Simulation summary

trigonal Nb3TeBr7 [P3m1]
functional: rev-vdW-DF2
V/N: 27.0 A^3/atom

L12 PtNi3, ferromagnetic
functional: vdW-DF-cx
computed band gap: 0.00 eV